Relaxed structures from a DFT study of Zn on Ga's site at the Ga core of the 30° Shockley partial in GaSb (F-43m)

They can include metastable forms and reference structures, such as a clean host or a free molecule. Learned potentials proposed many of the starting structures, and made any amorphous part.

The defect in the dipole's cell (Ga287Sb288Zn, charge +1), relaxed in r2SCAN:
576
Lattice="23.1983 -21.2788 1.0439 21.9976 21.2788 -0.9209 0 0 17.3492" pbc="T T T"
Sb 13.513 10.183 -0.388
Ga 16.039 11.054 -0.251
Ga 31.076 11.065 -0.313
Sb 18.603 6.64 -0.198
Sb 26.132 6.622 -0.163
Ga 21.114 7.512 -0.164
Ga 28.63 7.499 -0.218
Sb 21.083 10.169 -0.181
Sb 28.593 10.153 -0.229
Ga 23.59 11.047 -0.176
Sb 16.065 13.719 -0.222
Ga 18.586 14.598 -0.152
Ga 26.09 14.588 -0.171
Sb 23.712 3.086 -0.074
Ga 18.671 3.985 -0.123
Ga 26.209 3.967 -0.098
Sb 23.59 13.705 -0.14
Sb 26.118 17.246 -0.091
Sb 18.654 17.258 -0.059
Ga 21.175 18.155 -0.036
Sb 21.339 -0.448 0.077
Ga 23.831 0.431 0.059
Ga 16.459 0.452 0.062
Sb 14.016 -0.48 0.152
Ga 14.035 -3.143 0.306
Ga 29.069 -3.097 0.271
Sb 31.691 -7.502 0.437
Sb 34.24 -3.876 0.442
Ga 11.609 -6.827 0.501
Ga 34.208 -6.557 0.536
Sb 11.626 -4.213 0.508
Sb 9.077 -7.581 0.638
Ga 6.606 -3.128 0.768
Ga 36.796 -3.017 0.908
Sb 6.649 -0.449 0.93
Ga 4.213 0.485 1.044
Sb 44.595 -0.457 1.181
Ga 42.115 0.442 1.254
Sb 4.564 3.125 1.302
Sb 36.907 -0.385 1.362
Ga 7.12 3.994 1.372
Sb 7.178 6.654 1.478
Ga 37.306 4.065 1.615
Sb 37.363 6.701 1.661
Ga 9.715 7.504 1.692
Sb 12.358 3.047 1.832
Sb 34.852 3.184 1.83
Ga 32.367 7.562 1.804
Sb 32.341 10.202 1.827
Ga 12.253 11.102 1.754
Sb 14.809 6.638 1.863
Sb 29.893 6.626 1.94
Sb 17.308 10.179 1.932
Ga 27.341 11.035 1.948
Sb 10.365 -0.673 2.005
Ga 14.865 3.978 1.951
Ga 29.967 3.967 2.014
Sb 22.374 6.627 2.015
Ga 17.326 7.518 1.956
Ga 24.877 7.502 2.006
Sb 24.841 10.158 1.989
Ga 19.823 11.054 1.984
Sb 19.836 13.715 2.021
Sb 27.33 13.688 1.979
Ga 22.346 14.597 2.038
Sb 19.942 3.094 2.07
Sb 27.473 3.085 2.073
Ga 22.446 3.971 2.082
Sb 22.4 17.257 2.128
Ga 24.906 18.153 2.104
Sb 25.134 -0.452 2.218
Sb 32.552 -0.447 2.16
Ga 20.096 0.443 2.247
Ga 27.63 0.43 2.18
Ga 22.759 -17.266 2.344
Sb 17.608 -0.447 2.292
Ga 12.733 0.44 2.264
Sb 20.258 -18.169 2.382
Sb 22.832 -14.61 2.433
Ga 25.342 -13.724 2.441
Ga 22.833 -6.638 2.443
Sb 22.772 -3.983 2.373
Ga 17.754 -3.102 2.398
Ga 25.277 -3.105 2.379
Ga 17.852 -13.701 2.496
Sb 17.858 -11.052 2.524
Sb 25.367 -11.067 2.475
Ga 20.355 -10.172 2.476
Ga 27.881 -10.188 2.521
Sb 20.331 -7.518 2.459
Sb 27.872 -7.531 2.495
Ga 15.314 -6.661 2.538
Sb 15.272 -4.006 2.483
Sb 30.349 -3.99 2.479
Ga 32.851 -3.051 2.527
Ga 30.387 -6.645 2.579
Ga 10.335 -3.262 2.614
Zn 34.813 0.696 2.592
Sb 32.939 -11.095 2.686
Ga 12.85 -10.223 2.663
Sb 12.834 -7.58 2.694
Sb 35.471 -7.498 2.741
Ga 7.824 -6.713 2.823
Sb 7.839 -4.069 2.882
Ga 38.002 -6.648 2.977
Ga 8.109 0.457 2.991
Sb 38.059 -3.986 3.065
Ga 40.602 -3.124 3.159
Sb 3.05 -0.457 3.216
Ga 0.576 0.457 3.285
Sb 40.86 -0.467 3.398
Ga 38.372 0.385 3.486
Sb 8.43 3.072 3.527
Sb 38.529 3.079 3.728
Ga 36.112 7.555 3.848
Ga 10.997 3.888 3.923
Sb 10.993 6.578 3.894
Ga 33.655 4.156 3.979
Sb 33.593 6.768 3.984
Ga 13.512 7.504 4.005
Sb 13.514 10.183 3.95
Ga 31.094 11.054 4.021
Sb 18.597 6.632 4.141
Ga 28.641 7.512 4.112
Sb 28.599 10.165 4.106
Ga 16.035 11.065 4.087
Sb 16.053 13.732 4.118
Sb 16.15 3.092 4.163
Sb 31.23 3.075 4.164
Ga 18.665 3.975 4.218
Ga 26.213 3.967 4.235
Sb 26.144 6.623 4.171
Ga 21.108 7.509 4.175
Sb 21.084 10.168 4.155
Ga 23.592 11.049 4.161
Sb 23.601 13.709 4.194
Ga 18.576 14.6 4.191
Ga 26.105 14.595 4.165
Sb 26.156 17.256 4.242
Ga 31.297 0.387 4.324
Sb 23.717 3.088 4.261
Sb 18.636 17.26 4.289
Ga 21.153 18.154 4.308
Sb 28.814 -0.456 4.403
Sb 21.393 -0.448 4.401
Ga 16.291 0.447 4.431
Ga 23.881 0.435 4.379
Sb 23.996 -18.159 4.509
Ga 26.517 -17.257 4.522
Ga 21.511 -3.101 4.533
Sb 13.79 -0.475 4.545
Ga 19.008 -17.275 4.565
Sb 19.083 -14.616 4.647
Sb 26.594 -14.601 4.615
Ga 21.581 -13.723 4.608
Sb 21.6 -11.065 4.642
Ga 24.106 -10.182 4.64
Sb 24.088 -7.525 4.622
Ga 19.077 -6.643 4.63
Ga 26.599 -6.649 4.649
Sb 19.018 -3.989 4.564
Sb 26.545 -3.994 4.571
Ga 14.009 -3.125 4.647
Ga 29.054 -3.101 4.611
Ga 29.118 -13.721 4.68
Sb 29.156 -11.058 4.704
Ga 16.605 -10.182 4.704
Sb 16.583 -7.531 4.693
Sb 14.121 -11.088 4.798
Ga 31.681 -10.176 4.828
Sb 31.696 -7.501 4.772
Ga 11.547 -6.652 4.847
Sb 34.24 -3.875 4.765
Ga 34.215 -6.556 4.871
Sb 11.522 -3.981 4.86
Sb 9.071 -7.575 4.975
Ga 6.667 -3.141 5.098
Ga 34.859 0.693 5.073
Ga 36.812 -3.066 5.238
Sb 6.915 -0.475 5.207
Ga 4.416 0.456 5.334
Sb 44.5 -0.455 5.546
Ga 42.016 0.451 5.629
Sb 4.593 3.114 5.628
Sb 37.154 -0.453 5.692
Ga 7.135 3.985 5.69
Sb 7.19 6.649 5.803
Ga 37.329 4.05 5.91
Sb 37.362 6.689 5.996
Ga 9.722 7.503 6.023
Sb 34.869 3.172 6.084
Ga 12.253 11.103 6.091
Sb 12.319 3.029 6.188
Sb 14.796 6.622 6.205
Ga 32.359 7.573 6.183
Sb 32.339 10.21 6.186
Ga 14.845 3.955 6.295
Ga 29.955 3.974 6.305
Sb 22.377 6.627 6.349
Sb 29.885 6.633 6.278
Ga 17.317 7.509 6.292
Ga 24.88 7.501 6.337
Sb 17.304 10.172 6.264
Sb 24.841 10.157 6.325
Ga 19.821 11.048 6.319
Ga 27.34 11.031 6.286
Sb 27.325 13.683 6.323
Sb 32.76 -0.37 6.444
Sb 19.948 3.094 6.405
Sb 27.466 3.085 6.412
Ga 22.451 3.971 6.418
Sb 19.84 13.709 6.352
Ga 22.35 14.596 6.369
Ga 24.916 18.159 6.427
Ga 20.124 0.443 6.543
Sb 22.41 17.256 6.453
Sb 17.643 -0.452 6.562
Sb 25.094 -0.456 6.584
Ga 27.575 0.429 6.557
Sb 20.241 -18.164 6.724
Ga 22.748 -17.263 6.686
Sb 22.767 -3.987 6.717
Ga 17.756 -3.106 6.722
Ga 25.27 -3.109 6.72
Sb 22.827 -14.607 6.772
Ga 17.851 -13.709 6.828
Ga 25.336 -13.714 6.781
Sb 25.369 -11.057 6.812
Ga 20.352 -10.176 6.816
Sb 20.326 -7.521 6.803
Sb 27.886 -7.515 6.832
Ga 22.828 -6.642 6.785
Sb 15.275 -4.01 6.803
Sb 30.377 -3.958 6.81
Ga 12.568 0.424 6.764
Sb 17.855 -11.057 6.865
Ga 27.886 -10.176 6.861
Ga 15.32 -6.665 6.863
Ga 30.405 -6.621 6.91
Ga 32.889 -3.003 6.854
Sb 32.942 -11.097 7.022
Ga 12.85 -10.226 6.964
Sb 12.838 -7.584 6.959
Sb 35.469 -7.497 7.08
Ga 10.306 -3.258 7.138
Ga 7.818 -6.724 7.167
Ga 37.997 -6.644 7.33
Sb 7.816 -4.084 7.256
Sb 38.039 -3.981 7.431
Ga 40.581 -3.113 7.509
Sb 3.103 -0.449 7.474
Ga 7.939 0.483 7.495
Ga 0.625 0.46 7.557
Sb 10.289 -0.665 7.75
Sb 40.77 -0.451 7.799
Ga 38.275 0.47 7.932
Sb 8.392 3.094 7.883
Sb 38.506 3.133 8.08
Sb 10.982 6.585 8.235
Ga 36.109 7.56 8.183
Ga 10.975 3.9 8.273
Ga 33.653 4.008 8.294
Sb 33.624 6.666 8.311
Ga 13.507 7.505 8.343
Sb 13.514 10.183 8.286
Sb 28.592 10.153 8.446
Ga 16.039 11.055 8.423
Ga 31.075 11.065 8.362
Sb 16.169 3.09 8.498
Sb 31.185 3.113 8.492
Sb 18.603 6.64 8.476
Sb 26.132 6.622 8.511
Ga 21.114 7.512 8.51
Ga 28.629 7.5 8.453
Sb 21.084 10.169 8.492
Ga 23.591 11.047 8.497
Sb 16.067 13.72 8.45
Sb 23.59 13.705 8.533
Ga 18.589 14.597 8.523
Ga 26.091 14.588 8.503
Ga 31.4 0.465 8.567
Sb 23.712 3.085 8.601
Ga 18.672 3.985 8.551
Ga 26.209 3.968 8.573
Sb 26.119 17.246 8.582
Sb 18.656 17.257 8.611
Ga 21.177 18.155 8.638
Sb 28.905 -0.447 8.702
Ga 23.829 0.431 8.734
Ga 16.46 0.452 8.736
Sb 24.007 -18.158 8.836
Ga 26.527 -17.259 8.846
Sb 14.017 -0.48 8.826
Sb 21.338 -0.448 8.753
Ga 19.008 -17.27 8.912
Sb 26.6 -14.603 8.942
Ga 21.578 -13.723 8.949
Sb 19.003 -3.986 8.904
Sb 26.555 -3.985 8.906
Ga 21.498 -3.102 8.872
Ga 29.068 -3.097 8.942
Sb 19.078 -14.612 8.988
Ga 29.126 -13.731 9.01
Sb 21.603 -11.065 8.98
Sb 29.157 -11.064 9.039
Ga 16.593 -10.187 9.042
Ga 24.109 -10.179 8.979
Sb 16.566 -7.533 9.033
Sb 24.097 -7.522 8.959
Ga 19.061 -6.642 8.969
Ga 26.608 -6.642 8.985
Ga 14.036 -3.143 8.98
Sb 14.096 -11.068 9.135
Sb 31.691 -7.501 9.109
Sb 34.224 -3.877 9.108
Ga 31.681 -10.178 9.163
Ga 11.609 -6.828 9.176
Ga 34.209 -6.562 9.211
Sb 11.626 -4.213 9.182
Sb 9.077 -7.581 9.313
Ga 6.607 -3.127 9.441
Ga 36.769 -3.036 9.596
Sb 6.648 -0.449 9.602
Ga 4.212 0.485 9.715
Sb 44.603 -0.457 9.854
Ga 42.126 0.444 9.92
Sb 4.564 3.125 9.976
Ga 7.12 3.994 10.045
Sb 36.932 -0.392 10.08
Sb 7.178 6.654 10.153
Ga 37.318 4.046 10.291
Sb 37.355 6.687 10.336
Ga 9.715 7.504 10.367
Ga 12.254 11.099 10.428
Sb 12.358 3.047 10.506
Sb 34.832 3.214 10.505
Sb 14.809 6.637 10.537
Ga 32.363 7.565 10.477
Sb 32.341 10.204 10.503
Ga 14.865 3.978 10.625
Sb 29.89 6.631 10.615
Ga 17.327 7.517 10.63
Sb 17.309 10.177 10.605
Ga 27.341 11.035 10.622
Sb 10.364 -0.673 10.677
Sb 19.942 3.094 10.744
Sb 27.469 3.087 10.748
Ga 29.958 3.974 10.685
Sb 22.373 6.627 10.689
Ga 24.876 7.503 10.68
Sb 24.841 10.159 10.664
Ga 19.824 11.053 10.658
Sb 19.839 13.713 10.695
Sb 27.329 13.689 10.653
Ga 22.348 14.596 10.712
Sb 32.518 -0.439 10.819
Ga 22.446 3.972 10.756
Sb 22.402 17.255 10.801
Ga 24.908 18.153 10.778
Sb 25.13 -0.453 10.895
Ga 12.732 0.44 10.938
Ga 20.094 0.444 10.921
Ga 27.623 0.432 10.856
Ga 22.762 -17.263 11.018
Sb 22.771 -3.985 11.049
Sb 17.607 -0.447 10.966
Sb 20.261 -18.168 11.054
Sb 22.833 -14.608 11.106
Ga 25.343 -13.722 11.116
Sb 25.369 -11.064 11.15
Sb 20.329 -7.522 11.134
Ga 22.831 -6.64 11.118
Ga 17.753 -3.102 11.073
Ga 25.275 -3.106 11.054
Ga 17.847 -13.711 11.171
Sb 17.854 -11.059 11.199
Ga 20.351 -10.176 11.15
Ga 27.885 -10.184 11.196
Sb 27.878 -7.525 11.17
Ga 15.313 -6.662 11.213
Sb 15.271 -4.006 11.158
Sb 30.354 -3.979 11.155
Ga 32.866 -3.055 11.21
Ga 12.85 -10.224 11.338
Ga 30.394 -6.638 11.253
Ga 10.335 -3.262 11.288
Sb 32.94 -11.095 11.36
Sb 12.834 -7.58 11.369
Sb 35.475 -7.501 11.414
Ga 34.809 0.703 11.352
Ga 7.823 -6.711 11.497
Sb 7.838 -4.068 11.556
Ga 38.007 -6.653 11.651
Sb 38.063 -3.991 11.739
Ga 8.107 0.457 11.665
Ga 40.61 -3.127 11.831
Sb 3.057 -0.457 11.89
Ga 0.586 0.457 11.956
Sb 40.89 -0.472 12.071
Ga 38.416 0.387 12.181
Sb 8.429 3.072 12.201
Sb 38.539 3.079 12.409
Ga 36.115 7.552 12.526
Ga 10.997 3.887 12.597
Sb 10.992 6.577 12.568
Sb 13.514 10.181 12.625
Ga 33.635 4.165 12.669
Sb 33.592 6.774 12.659
Ga 13.513 7.502 12.679
Ga 31.092 11.058 12.695
Sb 16.149 3.093 12.838
Sb 31.215 3.086 12.843
Sb 18.596 6.632 12.816
Sb 26.142 6.625 12.846
Ga 21.108 7.509 12.85
Ga 28.638 7.512 12.79
Sb 21.084 10.168 12.83
Sb 28.598 10.166 12.782
Ga 23.592 11.049 12.836
Ga 16.037 11.059 12.76
Sb 16.058 13.726 12.79
Ga 26.106 14.594 12.84
Sb 23.716 3.089 12.936
Ga 18.665 3.975 12.893
Ga 26.211 3.969 12.912
Sb 23.601 13.709 12.87
Ga 18.58 14.596 12.865
Sb 26.155 17.256 12.917
Ga 31.287 0.403 13.005
Sb 18.641 17.255 12.962
Ga 21.158 18.152 12.981
Sb 28.81 -0.455 13.078
Sb 21.39 -0.448 13.076
Ga 16.29 0.447 13.105
Ga 23.877 0.436 13.055
Sb 23.999 -18.158 13.181
Ga 19.019 -17.274 13.24
Ga 26.519 -17.256 13.196
Sb 19.017 -3.99 13.239
Sb 26.546 -3.992 13.246
Ga 21.51 -3.102 13.207
Sb 13.789 -0.474 13.22
Sb 19.084 -14.615 13.323
Sb 26.596 -14.6 13.289
Ga 21.582 -13.723 13.283
Sb 21.6 -11.064 13.317
Ga 24.107 -10.181 13.314
Sb 24.09 -7.524 13.296
Ga 19.076 -6.644 13.304
Ga 26.601 -6.648 13.324
Ga 14.008 -3.124 13.321
Ga 29.057 -3.101 13.29
Ga 29.119 -13.72 13.355
Sb 29.157 -11.057 13.379
Ga 16.605 -10.183 13.378
Sb 16.583 -7.532 13.367
Sb 31.698 -7.499 13.447
Sb 34.247 -3.88 13.447
Sb 14.12 -11.09 13.473
Ga 31.683 -10.175 13.502
Ga 11.546 -6.651 13.521
Ga 34.22 -6.564 13.545
Sb 11.521 -3.98 13.534
Sb 9.069 -7.571 13.649
Ga 6.667 -3.141 13.773
Ga 36.818 -3.08 13.914
Sb 6.917 -0.475 13.883
Ga 34.898 0.697 13.868
Ga 4.418 0.456 14.01
Sb 44.518 -0.457 14.22
Ga 42.04 0.45 14.302
Sb 4.593 3.114 14.303
Sb 37.192 -0.465 14.373
Ga 7.135 3.985 14.365
Sb 7.19 6.648 14.478
Ga 37.347 4.049 14.594
Sb 37.366 6.69 14.675
Ga 9.722 7.502 14.697
Sb 34.875 3.197 14.768
Ga 12.253 11.1 14.765
Sb 12.319 3.029 14.863
Sb 14.796 6.622 14.88
Ga 32.356 7.577 14.86
Sb 17.304 10.17 14.94
Sb 32.339 10.214 14.858
Ga 14.845 3.954 14.97
Ga 29.956 3.974 14.999
Sb 22.376 6.627 15.024
Sb 29.885 6.632 14.955
Ga 17.317 7.508 14.968
Ga 24.879 7.502 15.014
Sb 24.84 10.157 15.001
Ga 19.822 11.047 14.995
Ga 27.34 11.031 14.962
Sb 19.84 13.708 15.029
Sb 27.324 13.683 14.998
Ga 22.351 14.595 15.045
Sb 32.75 -0.382 15.112
Sb 19.948 3.094 15.08
Sb 27.465 3.086 15.089
Ga 22.45 3.972 15.093
Sb 22.409 17.255 15.129
Ga 24.916 18.158 15.102
Sb 17.641 -0.452 15.237
Ga 20.122 0.444 15.218
Ga 27.576 0.43 15.237
Sb 25.094 -0.456 15.257
Sb 20.248 -18.164 15.399
Ga 22.754 -17.262 15.36
Sb 22.829 -14.606 15.446
Sb 22.766 -3.986 15.391
Ga 17.756 -3.106 15.396
Ga 25.269 -3.109 15.394
Ga 12.567 0.424 15.44
Ga 17.855 -13.707 15.505
Ga 25.338 -13.713 15.455
Sb 17.856 -11.056 15.539
Sb 25.371 -11.056 15.487
Ga 20.353 -10.175 15.491
Ga 27.888 -10.175 15.536
Sb 20.327 -7.52 15.478
Sb 27.888 -7.514 15.507
Ga 15.32 -6.664 15.537
Ga 22.829 -6.641 15.459
Sb 15.275 -4.01 15.477
Sb 30.382 -3.956 15.489
Ga 32.903 -3.019 15.542
Ga 12.85 -10.224 15.638
Sb 12.837 -7.582 15.632
Ga 30.408 -6.621 15.588
Sb 32.942 -11.098 15.696
Sb 35.469 -7.501 15.757
Ga 7.817 -6.723 15.843
Ga 10.305 -3.257 15.813
Sb 7.815 -4.083 15.931
Ga 38 -6.657 16.001
Sb 38.049 -3.996 16.103
Ga 40.587 -3.118 16.18
Sb 3.106 -0.449 16.152
Ga 0.628 0.459 16.237
Ga 7.938 0.483 16.171
Sb 10.289 -0.665 16.426
Sb 40.789 -0.455 16.46
Ga 38.3 0.459 16.633
Sb 8.392 3.094 16.558
Sb 38.513 3.129 16.766
Ga 10.975 3.9 16.947
Sb 10.982 6.585 16.91
Ga 36.11 7.566 16.86
Ga 33.667 4.015 17.005
Sb 33.625 6.67 16.981
Ga 13.506 7.505 17.018
Sb 16.168 3.09 17.173
Sb 31.198 3.102 17.173
Ga 31.42 0.451 17.279
Sb 28.912 -0.447 17.373
Sb 24.008 -18.158 17.511
Ga 26.528 -17.26 17.521
Ga 21.498 -3.101 17.546
Ga 19.011 -17.269 17.585
Sb 26.6 -14.604 17.617
Ga 21.581 -13.722 17.623
Sb 24.097 -7.521 17.632
Ga 19.062 -6.641 17.643
Sb 19.003 -3.985 17.578
Sb 26.555 -3.984 17.579
Sb 19.082 -14.61 17.664
Ga 29.126 -13.732 17.685
Sb 21.605 -11.063 17.655
Sb 29.157 -11.065 17.714
Ga 16.595 -10.184 17.716
Ga 24.11 -10.179 17.653
Sb 16.567 -7.531 17.707
Ga 26.609 -6.642 17.659
Sb 14.097 -11.063 17.808
Ga 31.681 -10.178 17.837
